Q: What does DFT-HSE06 give for Ag4CdHgBr8 (space group Amm2)?
A: The energy of mixing from Ag2HgBr4 and Ag2CdBr4 in the I-42m structure is 0.032 meV/atom.